Computed values

When the initial uptake of SiH4 with no inhibitor on bare Si(100), with buckled dimers (p(2×2)) versus amorphous Si3N4 with 4.3 NH2 and 4.3 NH per nm² (precursor at 10 Pa) is calculated with transition-state theory on r²SCAN+rVV10 (no better than guessing on published processes) (remark: this method missed its lab check on sticking probabilities; first steps on ideal surfaces, not a film's selectivity; one patch of a glass that a learned potential made; the slab has a lower form; this approach missed its lab check on selectivity; uptake on Si3N4 may be too low), the log10 R_uptake(bare Si) − log10 R_uptake(Si3N4) at 400 °C is 10.7, the log10 R_uptake(bare Si) − log10 R_uptake(Si3N4) at 500 °C is 9.4 and the log10 R_uptake(bare Si) − log10 R_uptake(Si3N4) at 600 °C is 7.6.